Calculated properties

V₅SiC₂ [I4/mcm], Au as a dilute alloying solute by r²SCAN -> ΔH_sol(Au) 1.36 eV, Au dissolution enthalpy under solute-saturated conditions 1.49 eV, Au impurity relaxation volume Ω_rel 7.1 Å³
ZnH₂C₄O₄ [C2/c] by r²SCAN -> shear modulus 11 GPa, modulus of elasticity in tension 28 GPa
SbSe₂ [C2/m] by r²SCAN+rVV10 -> barrier height for layer gliding 2.30 meV/Å^2, energy barrier for interlayer sliding at the more resistant gap if two exist 2.30 meV/Å^2
ordered AlSb₀.₇₅As₀.₂₅ [P4̄3m] by HSE06+D3 -> formation enthalpy -0.2 eV per atom